## gaseous SiF2ClBr⁺, doublet, cation of: bromochlorodifluorosilane
ωB97X-D3(BJ) results
F–Si–F angle: 114 deg